{"compound": "NiNb2S4Se2", "space_group": "C2/m, monoclinic", "method": "HISS+SOC", "theoretical VBM–CBM gap [eV]": 0.00}